crystal & space group & case & method & remark & result \\
\hline
the reaction CH3CH(CH3)NCHCHNC(CH3)CH3* → CH3C(CH3)NCHCH* + CH3CH(CH3)N* on Al-terminated Ni2Al3(10-11) & - & - & harmonic transition-state theory on rev-vdW-DF2 & this method missed its lab check on barriers & log10 of the forward rate constant in s⁻¹ at 200 °C 1.5; log10 of the forward rate constant in s⁻¹ at 300 °C 3.6; log10 of the forward rate constant in s⁻¹ at 400 °C 5.0; log10 of the reverse rate constant in s⁻¹ at 300 °C, per site at unit coverages -1.6 \\
amorphous In-Ga-Zn oxide (In:Ga:Zn = 1:3:6) & - & O atom (bonded to 1 Ga and 2 Zn; 3.01 Å from the defect) at an O vacancy (charge +2; the missing O was bonded to 1 Ga and 3 Zn; nearest metals Zn at 2.3 Å, Zn at 2.5 Å, Zn at 2.6 Å, Ga at 2.8 Å and Zn at 3.2 Å) & HSE06 on r2SCAN geometries & such values missed their lab check; a learned potential made the glass; includes a lasting rearrangement of the glass & ¹⁷O quadrupolar coupling constant C_Q 4.75 MHz \\
a Si dangling bond (backed by two Si and one O) near the interface of HfSiO4 on Si(001) & - & 0.7 Å into the Si from interface 1, the upper (001) face of Si against HfSiO4, total charge 0, reaction: among the atoms of Si• + HCl, a step that breaks O-Hf and O-H and forms Si-H and Si-Cl & HSE06 & one path at one site in one model; a more direct path may be much lower; not checked against measurements & TS energy referenced to the separated reactants, neutral dangling bond and gas-phase HCl 1.31 eV \\
rutile O2Sn & - & Bi at the Sn position (Bi(Sn)), charge 0, spin 1/2, about D2h symmetry, nucleus: Sn with 6 O at 2.06 to 2.07 Å, 5.73 Å from the atom with the most spin, mean of 8 alike & HSE06 & the isotropic part lacks core polarization & isotropic ¹¹⁹Sn hyperfine coupling constant A_iso -40.5 MHz; axial component b of the tin-119 hyperfine tensor (A∥ = A_iso + 2b) -0.30 MHz \\
pristine (0001) facet of β-phase Si3N4 & - & F atom (in CF2; bonded to C; one of 2 alike) of reacted CF4 (split into CF2 (on N) and 2 × F (on Si)), surface coverage 0.67 nm⁻² & HSE06 ΔSCF on r2SCAN+rVV10 geometries & not checked against measurements; the surface is metastable, as it has a lower form; other products may be lower & ΔBE(F 1s) vs. F bonded to C in CF4(g) -1.81 eV \\
theta-Al2O3 & C2/m & Cl at the O position complexed with an O-site vacancy (Cl(O)–V(O)), ground-state configuration along the migration path & r2SCAN & a rival form or path lies close; not checked against measurements & relaxation volume in charge state +1 with the Fermi level at the valence band maximum 6.7 Å3; relaxation volume for q = +1, EF at the CBM 13.9 Å3 \\
reaction TiF4* → TiF3* + F* on Al-terminated γ-TiAl(110) precovered with 8.8 H per nm² & - & slab cell with a surface area of 1.37 nm² & RPBE//rev-vdW-DF2 & - & Ea from the adsorbed reactant 1.10 eV; ETS − E(gas-phase reactant) -0.68 eV; transition-state destabilization relative to the clean surface, both energies referenced to the gas (positive = less stable) -0.20 eV \\
one Si atom on free-standing graphene with a four-atom hole (one C and its three neighbours) & - & - & rev-vdW-DF2 on r2SCAN+rVV10 geometries & r2SCAN+rVV10 missed the one such barrier measured; bonds of the sheet break open; only between two bound sites, not for getting free; leaving the opening costs more; partly strain, at r2SCAN+rVV10's lattice constant & permeation barrier across the sheet relative to the landing site 0.94 eV \\
Al(CH3)Cl2 on the Al-terminated (110) surface of D0₂₃ ZrAl3 & - & - & r2SCAN+rVV10//rev-vdW-DF2 & the same calculation in rev-vdW-DF2 missed its lab check & E_ads (negative if bound) -2.04 eV; ΔEf [Al(s), CH4(g), HCl(g), H2(g) reference] -3.59 eV \\
C54 TiSi2(001)/3C-SiC(111) (Si-terminated) coincidence interface with Ta at a substitutional Ti site & - & substituting on the most compressed Ti site, one solute atom per 0.59 nm², matched at 3:7 surface cells, rotated by 10.7°, SiC strained by 1.6% and 1%, with a the shortest axis and c the longest & r2SCAN & not checked against measurements; an idealized interface, with no sites tried inside the SiC & segregation energy relative to a substitutional site in bulk TiSi2 (negative = favorable segregation) 0.24 eV \\
IrAl & Pm-3m & Ru migration by the vacancy mechanism, on Ir's site, paired with a vacancy of Ir & r2SCAN & this method missed its lab check; the ideal crystal is unstable in this method; an upper bound & Q at fixed vacancy concentration 5.39 eV \\
indium gallium oxide (amorphous, 3 In per 1 Ga) & - & O atom (bonded to 2 In and 1 Ga; 2.92 Å from the defect) at an O vacancy holding two H (charge +2; as one H on metal and a hydroxyl; the missing O was bonded to 3 In and 1 Ga; nearest metals Ga at 2.0 Å, In at 2.1 Å, In at 2.2 Å, In at 2.4 Å and In at 3.6 Å) & LAK on r2SCAN geometries & such values missed their lab check; a learned potential made the glass & ¹⁷O quadrupolar coupling constant C_Q 4.33 MHz \\
monoclinic HfO2 & - & F at the O position complexed with Nb at the Hf position (F(O)–Nb(Hf)), charge state 0, S = 1, O site with 3 Hf neighbors at 2.08 Å on average, approximate C1 symmetry & DD-PBE0 on HSE06 geometries & - & sum of F atomic spin populations 0.06 electrons; sum of Hf atomic spin populations 0.07 electrons; sum of Nb atomic spin populations 1.51 electrons; sum of O atomic spin populations 0.36 electrons \\
clean AlN(10-10) & - & reaction C3H8(g) → CH(CH3)2* + H* (dissociative adsorption; CH(CH3)2 goes to the Al atom and H to the N atom) at two top atoms that face each other across a trough (bare Al and bare N), 1.23 nm² cell & r2SCAN+rVV10 & this method missed its lab check on barriers & activation energy from the adsorbed state 0.57 eV; energy of the activated complex with the isolated reactants taken as zero -0.05 eV; ΔE‡_rev 1.05 eV; overall barrier height, max(Ej − Ei) over all states i and later states j 0.57 eV \\
a shorted capacitor of tetragonal (P42/nmc) ZrO2 (100) between Ta-ended TaN(111) electrodes & - & 8 cation planes thick, clamped to the polar phase's lattice, pseudocubic indices, fourfold axis in the plane along the polar phase's long axis, rock-salt TaN strained to fit the film, abrupt single-domain model & RPBE on r2SCAN+rVV10 geometries & not checked against measurements; an electrode reconstructed; a band edge may be pinned at the Fermi level & magnitude of the normal component of the electric field within the film 1.1 MV/cm \\
restructured C54 TiSi2(001) with 0.6 O nm⁻² adsorbed on the initially bare surface & - & reaction 1/2 O2(g) → O(surface), 1.57 nm² slab cell & r2SCAN+rVV10 & not checked against measurements; a rebuilt layer, which a real surface needn't reach & mean reaction energy between zero coverage and this coverage -4.59 eV \\